Calculated properties

## Mo3Si (space group Pm-3n), antisite disorder, long-range order parameter 0.89, where 1 is ordered and 0 random
DFT-PBEsol results
closest Si···Si contact: 2.56 angstrom
d_min(Si–Mo): 2.36 angstrom
closest Mo···Mo contact: 2.39 angstrom